With DFT-PBEsol, we obtain for RbIBr (C2/m) a static relative permittivity of 8.6.